- RhMn3N [Pm-3m], (001) in-plane biaxial strain of +3.6%, no out-of-plane cell relaxation: SevenNet-0 (machine-learned potential) strain energy E_s 25.09 meV/atom, mean in-plane stress (negative in compression) 10.20 GPa